Simulation summary

Boltzmann equation in r2SCAN+U+rVV10 gives Cu2CoTeO6 (I212121) (remark: without scattering by spins) a lattice thermal conductivity in r2SCAN+U with dispersion forces at 300 K in the worst direction of 2.03 W/(m K), a ratio of the best direction's lattice thermal conductivity to the worst's at 300 K by the Boltzmann equation in r2SCAN+U of 1.06 and a mean lattice thermal conductivity at 300 K by the Boltzmann equation in r2SCAN+U of 2.09 W/(m K).
r2SCANh gives SrZnB₂O₅ (C2/c, #15) a formation energy of -2.62 eV per atom.